Computed values

monoclinic La₆AsP₂Se₃ in C2/m, No. 12 by r²SCAN+rVV10 -> average volume per atom 28 Å^3/atom
monoclinic Fe₃RhIr₆ in P2₁/m, No. 11 by DFT-r2SCAN -> average volume per atom 14 Å^3/atom